First-principles data

HSE06 predicts that a Rh_Al center in α-alumina (q = +2, S = 1, approximate C1 symmetry) has a total spin population on the Al atoms of 0.02 electrons, a total spin population on the O atoms of 0.84 electrons and a total spin population on the Rh atoms of 1.14 electrons.
HSE06 predicts that Zn on Al's site next to interstitial H in wurtzite AlN [P63mc] (charge +1, spin 1/2, about Cs symmetry) has a total spin population on the Al atoms of 0.00 electrons, a total spin population on the H atoms of 0.00 electrons, a total spin population on the N atoms of 0.95 electrons and a total spin population on the Zn atoms of 0.05 electrons.
DD-PBE0 on HSE06 geometries predicts that the (Liᵢ–Al_Hf) defect complex in monoclinic hafnium oxide (charge state +1, total spin 1/2, approximate point group C1) has a total spin population on the Al atoms of -0.01 electrons, a total spin population on the Hf atoms of -0.02 electrons, a total spin population on the Li atoms of 0.00 electrons and a total spin population on the O atoms of 1.02 electrons.